Computed values

formula	space group	system	theory	remark	specific surface energy [J m⁻²]
rhodium tin boride Rh3Sn2B	No. 191	(0001) surface	PBEsol	-	1.37
barium lanthanum copper oxide BaLa2Cu2O7	No. 139	(001) surface	r2SCAN	may be polar	0.97